Calculations on the reaction B-C + HBr → B-Br + H-C of one molecule with one B-C bond in a-SiBCN (8 at.% H, Si<sub>28</sub>B<sub>24</sub>N<sub>54</sub>C<sub>8</sub>H<sub>10</sub> supercell) (at one representative 1.55 Å B–C bond, attacked B coordinated by 2 N and 1 C, leaving C by 2 B and 2 Si at 99°, 111° and 118° to that bond) with PBE0-D3(BJ) on r²SCAN+rVV10 geometries (remark: the glass is a bond-switching model; this glass's gap and easiest reactions may be those of defects) yield a computed band gap at Γ of the host cell before the molecule is added of 4.09 eV.
With PBE0-D3(BJ) on r²SCAN+rVV10 geometries, we obtain for the reaction Zr-O + HCl → Zr-Cl + H-O of one molecule with one Zr-O bond in amorphous Zr2Al2O7 (at one 2.06 Å bond picked for a low transition state, with the attacked Zr bonded to 7 O, and the leaving O to 1 Al and 2 Zr at angles of 101° and 137° to the bond) (remark: a learned potential made the glass; the molecule falls apart with no barrier; the attacked bond doesn't fully break) a computed Γ-point band gap of the product supercell of 5.83 eV.